SiBrI* dissociation into SiI* and Br* on the Si-terminated C49-TiSi2(021) surface (a < c < b) by rev-vdW-DF2 (remark: the surface itself rearranges) → Br-Si bond length in the transition state (breaking bond) 2.72 Å, TS imaginary mode frequency with a frozen slab (absolute value) 78 1/cm, net Bader charge on the adsorbate in the activated complex -0.49 e, E_ZPE(TS) − E_ZPE(IS) -0.01 eV
gaseous Pt(O2CH)⁻, singlet, rearranged, anion of: (formato)platinum by PBE0-D3(BJ)//ωB97X-D3(BJ) → ΔE(singlet → triplet) excluding zero-point energy 0.43 eV
cyclo[C(CH3)(SiCl3)CHCHCHCH](ad) → CH3C5H4(ad) + SiCl3(ad) on PtSi(011) (Si-terminated, axes b < a < c) by optB88-vdW//rev-vdW-DF2 (remark: the same calculation in rev-vdW-DF2 missed its lab check; further bonds break past the saddle) → energy barrier for the surface reaction from the adsorbed initial state 1.91 eV, energy of the activated complex relative to the reactant in the gas phase 0.09 eV
CH2CH(CH2)O* → CH2CHCH2* + O* on Mo(321) by r2SCAN+rVV10//rev-vdW-DF2 (remark: not checked against measurements) → ΔE_rxn (species adsorbed separately) -1.70 eV
θ-CuAl2 grain boundary (asymmetric, 69°, planes (-7 -1 -4)/(-1 -2 3)) by PBEsol (remark: not checked against measurements; a lower structure may exist) → grain boundary formation energy 0.45 J/m²
slab model of the tetragonal Hf0.5Zr0.5O2 (112) surface (P42/nmc, free-standing, 8 cation layers), indexed on a 3.6 × 3.6 × 5.2 Å cell, Hf and Zr in alternate planes, in-plane lattice relaxed, with areas as cut, bare by LDA on r2SCAN+rVV10 geometries (remark: not checked against measurements; the film left that phase as it relaxed, and what it became depends on the search) → slab energy in excess of the bulk crystal divided by the total area of both surfaces 1.649 J/m², energy difference E − Em (m: bulk monoclinic P21/c phase) 556.3 meV per cation, magnitude of the vacuum potential step across the slab 0.00 eV
cluster of 2 Rh atoms on Cu(100), most stable of the structures adsorbed flat by r2SCAN+rVV10 → shortest intracluster Rh–Rh distance 2.48 Å, min. distance to a surface copper atom 2.45 Å, overall charge state of the cluster from Bader charge analysis -0.45 e, Hirshfeld net spin population N↑ − N↓ of the cluster 1.6 μ_B, binding energy of the cluster to the surface, relative to the free cluster in the same frozen geometry (positive if bound) 6.69 eV
alpha-quartz SiO2, complex of P at the Si position and F at the O position (P_Si–F_O), charge +1, spin 1/2, about C1 symmetry, nucleus: P with 3 O at 1.53 to 1.55 Å, part of the defect and with the most spin by r2SCAN on HSE06 geometries (remark: this charge is never the stable one) → spin density integrated over the atom's Voronoi cell 0.566 electrons
Cu interstitial in a-Na2Si2O5, EF − E_VBM = Eg/2 by r2SCAN+rVV10 on r2SCAN geometries (remark: not checked against measurements; a learned potential made the glass) → equilibrium charge state 1 e
the reaction cyclo[CH(SiCl3)CHCHCHCH]* → (Cp)* + SiCl3* on Si-terminated CoSi2(111) by rev-vdW-DF2 (remark: this method missed its lab check) → energy barrier for the surface reaction from the adsorbed initial state 1.24 eV, energy of the activated complex relative to the reactant in the gas phase 0.47 eV
amorphous In-Ga-Zn-O (In:Ga:Zn = 5:1:6), O atom (neighbours Zn at 1.88 Å (which has 4 O), In at 2.02 Å (5 O), In at 2.12 Å (6 O); 3.77 Å from the defect) at an O vacancy holding one H (charge +1; as H on metal; the missing O was bonded to 1 In, 1 Ga and 2 Zn; nearest metals Zn at 1.9 Å, In at 2.0 Å, Ga at 2.9 Å, Zn at 3.5 Å and Zn at 3.6 Å) by LAK ΔSCF on r2SCAN geometries (remark: not checked against measurements; a learned potential made the glass; includes a lasting rearrangement of the glass; without the cell's charged background, about 0.2 eV higher per unit of positive charge) → O 1s XPS binding energy shift vs. the mean over O atoms in the defect-free film -0.67 eV
a-InGaZnO4 cooled at a rate of 3 × 10¹² K/s, O atom (of a hydroxyl; neighbours Zn at 2.01 Å (which has 4 O), Zn at 2.03 Å (4 O), In at 2.19 Å (6 O); H at 1.004 Å; 1.0 Å from the defect) at interstitial H (charge +1; as a hydroxyl; nearest metals Zn at 2.4 Å, Zn at 2.4 Å, In at 2.6 Å, Zn at 2.7 Å and In at 2.9 Å) by HSE06 on r2SCAN geometries (remark: such values missed their lab check; a learned potential made the glass) → C_Q (e²qQ/h) of ¹⁷O -4.15 MHz, quadrupole asymmetry parameter η 0.55